First-principles data

Crystal & Symmetry & Case & Functional & Remark & Result \\
\hline
β-Si$_3$N$_4$(0001) terminated with 6.0 NH$_2$ and 6.0 NH groups per nm² & - & reaction Ta-N-H* + AlMe3 → Ta-N-AlMe2* + CH4 (next cycle's ligand exchange; following N-H* + TaCl5 → N-TaCl4* + HCl and then N-TaCl4* + NH3 → N-TaCl3(NH2)* + HCl and then N-TaCl3(NH2)* + NH3 → N-TaCl2(NH2)2* + HCl and then N-TaCl2(NH2)2* + NH3 → N-TaCl(NH2)3* + HCl and then N-TaCl(NH2)3* + NH3 → N-Ta(NH2)4* + HCl; the grafted Ta is bonded to one NH of the surface), periodic cell with a 1.50 nm² cross section & transition-state theory on r²SCAN+rVV10 & this method missed its lab check on barriers & common logarithm of the reaction rate in s⁻¹ per open site under 1 Torr of reactant gas at 400 °C 2.9; log10 of the rate constant of crossing the barrier from an intermediate in s⁻¹, 100 °C -0.8; log10 of the rate constant of crossing the barrier from an intermediate in s⁻¹, 200 °C 2.2; log10 of the rate constant of crossing the barrier from an intermediate in s⁻¹, 300 °C 4.1; log10 of the rate constant of crossing the barrier from an intermediate in s⁻¹, 400 °C 5.5 \\
initially bare amorphous HfO$_2$, with O replaced by 2 Br at 0.8 per nm² & - & recoil ejection of HfBr from the surface, whole HfBr group kicked away from the surface along its normal, ligands shared with neighbours included, 5 Hf-O and 1 Br-Hf surface bonds, Hf 1.65 Å below the topmost atom, 1.19 nm² slab cell at 0 K & HSE06 on r²SCAN geometries & not checked against measurements; a learned potential made the glass & single-point removal energy of neutral HfBr with no geometry optimization 20.26 eV \\
α-cristobalite SiO2(101) with 4.9 single silanols per nm² & - & band of the Si-O stretch of OH bonded to Hf and Si (one mode per cell) at the reacting site before the step O-HfCl3* + H2Se → O-HfCl2(SeH)* + HCl (earlier: HfCl4 binds at O-H and loses Cl as HCl), 1.6 nm² cell & r²SCAN+rVV10 & not checked against measurements; less sure, as it couples to atoms that were held & absolute IR intensity A per cell (E-field perpendicular to the surface) 49 km/mol \\
anatase TiO$_2$ & - & Co incorporated on the Ti sublattice (Co$_\text{Ti}$), net spin moment: 3 μB for charge +2, 2 μB for charge +1, metastable defect configuration for charge +2 & DFT-HSE06 & the same atoms are lower as another defect; such values missed their lab check & effective phonon frequency ħΩ for charge state +2 in the +2/+1 configuration coordinate diagram 35 meV; structural relaxation energy of the q = +1 state from the atomic positions of the q = +2 state 1.06 eV; Huang–Rhys factor on the q = +1 potential energy surface, starting from the q = +2 structure 24; effective phonon frequency ħΩ for charge state +1 in the +2/+1 configuration coordinate diagram 39 meV; emission FWHM at 0 K for electron capture in charge state +2 0.53 eV \\
bare Ta(110) & - & surface Ta atom (bonded to 10 Ta, and to S of the adsorbate; 0.1 Å above the adsorbate-free surface's top heavy atom; one of 2 alike) beside intact adsorbed EtSH, coverage 0.81 per nm² & RPBE ΔSCF on r²SCAN+rVV10 geometries & its lab check passed, but had no case like this; at best metastable, as a reacted form is lower & Ta 4f7/2 core-level binding energy (CLBE, Fermi-level reference, aligned to one measured peak) 21.93 eV; Ta 4f7/2 CLS relative to the substrate component 0.36 eV \\
Ni$_2$Al$_3$ & P-3m1, No. 164 & vacancy-mediated migration of Mo, substituting for Ni, as a complex with a vacant Ni site & DFT-r2SCAN & - & QTAIM (Bader) net atomic charge of Mo at the saddle point -2.63 e; magnetic moment of Mo at the transition state 0 μB; saddle-point relaxation volume 11.7 Å^3; minimum Mo-Al distance at the transition state 2.50 Å; minimum Mo-Ni distance at the transition state 2.80 Å \\
the reaction 1/3 [CuI]3(g) + BH3(g) → Cu(s) + BH2I(g) + 1/2 H2(g) & - & - & CCSD(T) with measured sublimation enthalpies & - & ΔH$_{rxn}$(298 K) -0.16 eV \\
Al$_7$BN$_8$ & Cm, No. 8 & Ta in an interstitial position (Ta$_\text{i}$), ordered alloy & DFT-r2SCAN & the spin is unsure; a lower state may be missing; the guest may have taken a host atom's site & N$_{unpaired}$ (q = +3) 0.0; N$_{unpaired}$ (q = +2) 1; Ta local moment for q = +2 (PAW sphere) 0.63 μB \\
GaAlSb2 & P-4m2 & Ni on Al's site, an ordered alloy & DFT-HSE06 & may be too deep; a charge may not be stable; this method missed its lab check on levels & zero-phonon line for hole capture in charge state -2 0.85 eV \\
BCl3 adsorbed on bare IrO2(110) & - & coverage 0.83 per nm², intact & r²SCAN+rVV10 & the thin slab distorts; at best metastable, as a reacted form is lower in r2SCAN+rVV10 & shortest adsorbate–surface Cl–Ir distance 2.34 Å; shortest adsorbate–surface B–O distance 1.52 Å; largest change in B–Cl bond distance upon adsorption 0.199 Å \\
interstitial H in amorphous In-Si oxide (In:Si = 5:1) & - & mean over samples & r²SCAN + transition-state theory & a learned potential made the glass; the activation energy is too high, to judge by measurements on In-Ga-Zn oxides & log10 D (cm²/s) at 100 °C, q = +1 -19.0; log10 D (cm²/s) at 200 °C, q = +1 -15.3; log10 D (cm²/s) at 300 °C, q = +1 -12.9; log10 D (cm²/s) at 400 °C, q = +1 -11.2 \\
threefold-coordinated Ge atom with one dangling bond and three Ge neighbours, near the interface between SiO$_2$ and Ge(001) & - & Ge side of interface 1, d = 0.7 Å & DFT-HSE06 & one site in one model; one charge is only metastable; this method failed its lab check on Si and SiC & distance of the (+1/0) trap level below E$_C$ of Ge 1.09 eV; thermodynamic charge-state transition energy (+1/0) measured from the valence band top of amorphous SiO$_2$ 2.96 eV; thermodynamic transition level (+1/0), energy below the conduction band minimum of amorphous SiO$_2$ 4.52 eV; distance of the (0/-1) trap level below E$_C$ of Ge 0.71 eV \\
ordered Hf$_{0.5}$Zr$_{0.5}$O$_2$ & Pc, No. 7 & Ta–Al defect pair (Ta$_\text{Hf}$–Al$_\text{Zr}$), polar orthorhombic phase, Hf and Zr in alternate (001) planes, charge +1, spin 1/2, about C1 symmetry, nucleus: O with 1 Al at 1.96 Å, 1 Hf at 2.32 Å and 1 Zr at 2.48 Å, with the most spin & r²SCAN on HSE06 geometries & a lower, rearranged state exists & ¹⁷O quadrupolar coupling constant C$_Q$ -11.8 MHz; net spin within the atom's Voronoi cell 0.745 electrons \\
the gas-phase dissociation YCl2(NiPr2)⁻ (rearranged) → YCl(NiPr2)⁻ (rearranged) + Cl & - & - & ωB97M-V//ωB97X-D3(BJ) & not checked against measurements & 0 K dissociation energy 5.35 eV \\
vitreous GeSe & - & reaction Ge-Se + CH3OH → Ge-OCH3 + H-Se of one molecule with one Ge-Se bond, at a typical bond of length 2.42 Å, where the Ge under attack has 3 Se and 1 Ge neighbors and the departing Se has 2 Ge, at 93° to the bond & PBE0-D3(BJ) on r²SCAN+rVV10 geometries & a learned potential made the glass; leaves out any barrier to the bond's final parting; a higher saddle may lie on the way & calculated Γ-point band gap of the cell at the transition state 1.97 eV \\
bare Ge(100), with buckled dimers (p(2×2)) & - & F atom (bonded to Ge of the surface; one of 2 alike) of the adsorbed product of the step WF5* → WF4* + F* (earlier: WF6 dissociates at its bond to F), coverage 0.78 per nm² & r²SCAN ΔSCF on r²SCAN+rVV10 geometries & its lab check passed, but had no case like this; the product may have lower forms; less sure, as electrons probably drifted into a level that the hole pulls down & BE(F 1s) relative to E$_{vac}$ of the surface prior to adsorption (single-line experimental calibration) 688.52 eV \\
the reaction RuO(PhEt)* → Ru(PhEt)* + O* on Ru(10-15) & - & PhEt: ethylbenzene & harmonic transition-state theory on RPBE//rev-vdW-DF2 & an adsorbate's ring lies on the surface, and has nearly left its metal; the barrier may be too low, as DFT didn't follow the whole path & log10 of the reverse rate constant in s⁻¹ at 300 °C, per site at unit coverages 4.5 \\
rutile MgF$_2$ & - & Cd incorporated on the Mg sublattice (Cd$_\text{Mg}$) & DFT-r2SCAN & - & shortest Cd–F bond length, q = -2 2.44 Å; Cd off-site displacement, q = -2 0.84 Å \\
nitrogen at a Σ3 (112)[1-10] symmetrical tilt grain boundary in face-centered cubic iridium & - & interstitial site, solute coverage 2.76 atoms/nm² & r²SCAN + Landauer transport & this method missed its lab check on pure metals' clean boundaries; the solute changed the boundary's structure; may not be converged & segregation-induced change in GB specific resistance -0.039 fΩ m²; specific resistance 0.536 fΩ m²; mean electron reflectivity 51.7 %; ballistic Landauer conductance per unit area 0.9651 ×10¹⁵ S/m² \\
6-layer stack of BN in Ab Ca Ab Bc Ab Bc stacking & - & registry given bottom first, anions in caps & HSE06 on r²SCAN+rVV10 geometries & not checked against measurements & wavefunction weight on layer 5 from the bottom at the conduction band edge E$_c$ 14 %; wavefunction weight on layer 6 from the bottom at the conduction band edge E$_c$ 4 % \\
shorted capacitor of tetragonal (P4mm) PbZr0.5Ti0.5O3 (001) between Ru(0001) electrodes & - & 11 cation planes thick, ending in PbO, ordered alloy, hcp Ru strained to fit the film, single domain & PBEsol with a finer k-mesh on r²SCAN+rVV10 geometries & the same calculation in HSE06 missed its lab check; an interface reacted & E$_C$ − E$_F$ at the interface that the polarisation points away from 0.66 eV; electron barrier height for polarization directed toward the interface 1.24 eV; hole Schottky barrier height with polarization pointing away from the interface 1.72 eV; E$_F$ − E$_V$ at the interface that the polarisation points towards 1.14 eV \\
Si & Fd-3m, No. 227 & interstitial zirconium atom at a 90° Shockley partial dislocation, Burgers vector 1/6⟨112⟩, line along ⟨110⟩, glide plane (111), core structure: glide set, with the single-period reconstruction, one defect per 15.4 Å of line & DFT-r2SCAN & not checked against measurements & ε(+2/+1) − E$_{VBM}$,bulk at the core 0.13 eV; ε(+1/0) − E$_{VBM}$,bulk at the core 0.36 eV; charge transition level ε(+1/0) in the bulk, relative to the VBM 0.64 eV; charge transition level ε(0/-1) in the bulk, relative to the VBM 0.70 eV \\
AlN & - & Li–Ca defect pair (Li$_\text{Al}$–Ca$_\text{Al}$), charge 0, spin 1/2, about C1 symmetry, nucleus: Li with 4 N at 1.87 to 2.04 Å, part of the defect, 2.04 Å from the atom with the most spin & r²SCAN on HSE06 geometries & the sign means little, as η is near 1 & ⁷Li quadrupole coupling constant (QCC) 0.40 MHz \\
isolated slab of 6 cation layers cleaved from bulk rutile GeO$_2$ (P42/mnm) along the (110) plane & - & 2×1 cell, bare, 2 N and 1 V_O per 36 Å² cell with N substituted for O, dopants in the second cation layer & one-shot HSE06 on r²SCAN+rVV10 orbitals and geometries & the same calculation in r2SCAN+rVV10 missed its lab check & segregation energy relative to dopants at the film center (negative when segregation is favored) -0.260 eV per N \\
amorphous InGaZnO_x (In/Ga/Zn molar ratio 2/3/1) & - & O atom (bonded to 1 In, 1 Ga and 2 Zn at 1.87 to 2.19 Å), no defects, quench #3 & HSE06 on r²SCAN geometries & such values missed their lab check; a learned potential made the glass & C_Q (e²qQ/h) of ¹⁷O 2.59 MHz \\
Ga vacancy near the Al$_2$O$_3$/As-terminated In$_{0.5}$Ga$_{0.5}$As(001) interface & - & at 5.4 Å into In$_{0.5}$Ga$_{0.5}$As off interface 1, the As-terminated In$_{0.5}$Ga$_{0.5}$As (001) upper face bordering Al$_2$O$_3$, with bonds to 4 As & DFT-HSE06 & one site in one model; a metastable level; this method missed its lab check & thermodynamic charge-state transition energy (-2/-3) from the valence band top of In$_{0.5}$Ga$_{0.5}$As 0.52 eV; thermodynamic transition level (-2/-3), energy below the conduction band edge of In$_{0.5}$Ga$_{0.5}$As 0.00 eV; thermodynamic charge-state transition energy (-2/-3) measured from the valence band top of amorphous Al$_2$O$_3$ 4.58 eV; thermodynamic transition level (-2/-3), energy below the conduction band minimum of amorphous Al$_2$O$_3$ 0.85 eV \\
corundum (Al$_2$O$_3$) & - & Pt incorporated on the Al sublattice (Pt$_\text{Al}$), net charge +1 e & HSE06 (partly with r²SCAN force constants) + T-matrix & not checked against measurements; the defect's scattering is probably a little low; a charged defect's resonance can depend on the cell's size & lowest resonance frequency of phonon scattering from scattering phase shifts, sharp and broad resonances alike 4.9 THz \\
In-Zn-O in the amorphous phase (In:Zn at. ratio 1:2) & - & Zn atom (bonded to 4 O; 2.87 Å from the defect) at an O vacancy (charge +2; the missing O was bonded to 1 In and 3 Zn; nearest metals Zn at 2.5 Å, In at 2.8 Å, Zn at 2.9 Å, Zn at 3.0 Å and Zn at 3.1 Å) & DFT-r2SCAN & not checked against measurements; a learned potential made the glass; without the cell's charged background, about 0.2 eV higher per unit of positive charge; with the core hole its sign may differ & initial-state contribution to the Zn 1s binding energy shift from the average over Zn atoms in the defect-free film 0.33 eV; initial-state zinc 1s core-electron binding energy minus that of the same atom without the defect 0.30 eV \\
amorphous InGaZnO_x (In/Ga/Zn molar ratio 1/3/6) & - & nearest metal to an H on metal at an O vacancy holding two H (charge +2) & LAK on r²SCAN geometries & such values missed their lab check; a learned potential made the glass; some sites aren't minima in HSE06; some sites include a lasting rearrangement of the glass & ⁷¹Ga QCC magnitude (C_Q), avg. of 6 sites where the metal is Ga 18.7 MHz; minimum absolute ⁷¹Ga quadrupolar coupling constant C_Q among 6 sites where that atom is Ga 11.0 MHz; largest magnitude of the ⁷¹Ga quadrupole coupling constant C_Q over 6 sites where the metal is Ga 26.6 MHz; SD (1σ) of absolute ⁷¹Ga C_Q values (6 Ga sites) 5.1 MHz \\
amorphous In-Ga-Zn oxide (In:Ga:Zn = 3:2:1) & - & O atom (bonded to 1 In, 1 Ga and 1 Zn; 3.40 Å from the defect) at interstitial H (charge +1; as a hydroxyl; nearest metals In at 2.3 Å, In at 2.5 Å, In at 2.6 Å, Zn at 2.7 Å and In at 2.8 Å) & LAK on r²SCAN geometries & such values missed their lab check; a learned potential made the glass & C_Q (e²qQ/h) of ¹⁷O 4.78 MHz \\
gas-phase dissociative ionization e⁻ + Co(vtms)(CO)2(NO) → Co(vtms)(CO)(NO) + CO⁺ + 2 e⁻ & - & vtms: vinyltrimethylsilane & r²SCAN-D4//ωB97X-D3(BJ) & not checked against measurements & minimum energy thermochemically required for the reaction at 0 K 15.25 eV \\
symmetrically dimerized bare diamond(100)(2×1) surface & - & Al atom (in CH2AlCl; bonded to C and Cl, and to C of the surface) of reacted AlMe2Cl (split into CH2AlCl (on C), CH3 (on C) and H (on C)), adsorbate coverage of 0.99 per nm² & HSE06 ΔSCF on r²SCAN+rVV10 geometries & not checked against measurements; other products may be lower & Al 2p3/2 CLS (reference: Al bonded to 2 C and Cl in AlMe2Cl gas) -0.60 eV \\